Within r²SCAN on HSE06 geometries, the C-Sc pair (C_O–Sc_Hf) in monoclinic HfO₂ (P2₁/c, #14) (charge +1, spin 1, on the O site with 3 Hf at a mean 2.08 Å, about C1 symmetry, nucleus: O with 4 Hf at 2.11 to 2.26 Å, 2.56 Å from the atom with the most spin) (remark: the ground state is unsure; the sign means little, as η is near 1) is found to have a ¹⁷O quadrupolar coupling constant C_Q of -1.03 MHz.